Computed values

Calculations on Bi on Si's site next to a vacancy of Si in diamond cubic Si [Fd-3m] (net spin 1 μB at charge 0 and 2 μB at charge -1) with HISS (remark: the spin is unsure; may be a broken-symmetry spin state; such values missed their lab check) yield a luminescence band width at 0 K for capture of an electron by the defect with charge 0 of 0.10 eV and an emission FWHM at 0 K for hole capture in charge state -1 of 0.12 eV. With r²SCAN, we obtain for a F(i) center in monoclinic O2Zr [P2_1/c, #14] (net spin 1 μB at charge 0 and 0 μB at charge -1, in a metastable form at charge 0) (remark: from an extrapolated curve; such values missed their lab check) an energy released on relaxing charge state 0 from the equilibrium geometry of charge state -1 to its own of 1.19 eV and a mean number of phonons emitted (Huang–Rhys factor) on relaxing in charge state 0 from the charge -1 geometry of 30. Calculations on Pca21-phase Hf0.5Zr0.5O2 doped with 12.5% La and 6.25% Si (cation-site basis) and containing 3.12% compensating O vacancies (O-site basis) (stress-free, one quasi-random Hf13Zr13La4Si2O62 cell) with LDA (remark: not checked against measurements) yield an ε∞ (mean) of 5.06. With r²SCAN, we obtain for Pt2Al3 [P-3m1] (remark: not checked against measurements) a λ of 0.173, an electron–phonon transport coupling parameter λtr for current along a of 0.173, a c-axis transport electron–phonon coupling constant of 0.161 and a logarithmic mean phonon energy, ω_log of 20.6 meV.